## HfO₂/SiO₂/Si(001), O atom (bonded to 2 Si at 1.66 to 1.67 Å with an angle of 166°; 5.5 Å from the defect's centre; 2.8 Å into the amorphous SiO2 from the Si/SiO2 interface at the channel's lower face) at an O vacancy (charge 0; 2.6 Å into the amorphous SiO2 from the SiO2/HfO2 interface nearest the channel's lower face) in a stack
HSE06 results
remark: one small model of the interface
q_IAO(O) in the ground state: -0.89 e

## a-HfO₂/a-SiO₂ stack, O atom (bonded to 2 Si at 1.69 to 1.71 Å and 1 Hf at 2.40 Å; 3.3 Å from the defect's centre; 1.5 Å into the amorphous SiO2 from the interface) at interstitial O (charge -2; 1.4 Å into the amorphous SiO2 from the interface) in a stack
HSE06 results
remark: one small model of the interface; includes a wider rearrangement of the stack
q_IAO(O) in the ground state: -0.89 e